DFT results

Ag4Bi in Ccce by MACE-MPA-0 (machine-learned potential) → cell volume per atom 22.1 Å^3/atom